Computed values

| compound | space group | case | functional | median mean free path of heat-carrying phonons [nm] | κ-weighted median phonon speed [km/s] | τ_median of heat-conducting phonons [ps] |
|---|---|---|---|---|---|---|
| Ba2CaSe3 | P-3m1, No. 164 | at 300 K | r2SCAN+rVV10 | 23 | 1.8 | 13 |
| lakargiite (calcium zirconate) | - | at 300 K | r²SCAN | 21 | 3.7 | 5.4 |
| CrSiTe3 (chromium silicon telluride) | R-3, No. 148 | at 600 K | r2SCAN+rVV10 | 50 | 2.1 | 21 |
| TiCr5Ga2 | P-4m2, No. 115 | at 600 K | r²SCAN | 10 | 2.7 | 4.0 |
| TbAsO4 (terbium arsenate) | I4_1/amd, No. 141 | at 600 K | r²SCAN | 21 | 3.1 | 7.0 |
| Mg2MnTe3 | Cc, No. 9 | at 300 K | r2SCAN+rVV10 | 180 | 1.9 | 96 |
| Sr3Ca3As4P2 | P-62m, No. 189 | at 600 K | r2SCAN+rVV10 | 18 | 2.7 | 6.3 |
| infinite-layer SrCuO2 | P4/mmm, No. 123 | at 300 K | r²SCAN | 14 | 3.1 | 5.4 |
| AgFeO2 (silver ferrite) | C2/c, No. 15 | at 600 K | r2SCAN+U | 4.5 | 3.1 | 1.5 |
| monoclinic lutetium oxide | - | at 600 K | r²SCAN | 13 | 2.7 | 4.7 |
| Ba3Se2S | C2/c, No. 15 | at 300 K | r2SCAN+rVV10 | 42 | 1.8 | 20 |
| Tm2Si2O7 | C2/m | at 600 K | r²SCAN | 26 | 3.1 | 6.7 |
| Y2SiCl2 | P-3m1, No. 164 | at 300 K | r2SCAN+rVV10 | 34 | 2.5 | 14 |
| Pt6Si5 | P2_1/m, No. 11 | at 300 K | r²SCAN | 33 | 2.1 | 14 |
| YCoTeO6 | P-31c | at 300 K | r2SCAN+U | 50 | 3.4 | 14 |
| Ti3Rh5 | Pbam, No. 55 | at 300 K | r²SCAN | 13 | 2.3 | 5.5 |